DFT results

MoH5C9O3F3 (P1) by r²SCAN+rVV10 => electron mass (at 24° from the normal to the ac plane) 13 m_e, electron mass (at 19° from [01−1]) 33 m_e
AgNO₃ (R3m) by r2SCAN => electron mass (in the ab plane) 0.70 m_e, electron mass (along c) 3.7 m_e
NaYUS₄ (Imma) by r²SCAN+rVV10 => electron mass (along c) 3.8 m_e, electron mass (along b) 4.4 m_e, electron mass (along a) 7.5 m_e
Y₆PdBr₁₀ (P-1) by r²SCAN+rVV10 => electron mass (at 19° from c) 0.43 m_e, electron mass (at 20° from the normal to the bc plane) 0.64 m_e, electron mass (at 14° from the normal to the ac plane) 1.6 m_e